DFT results

Within DFT-r2SCAN, the La-Fe-Ni compound La₂Fe₂Ni₁₅ (R3̄m) is found to have a magnetization M of 0.70 Bohr magnetons per atom.
Ta2O5 (C2) was studied in a fit to the RPA's screening (on r²SCAN's bands), where its range-separation parameter μ equals 1.44 Å⁻¹.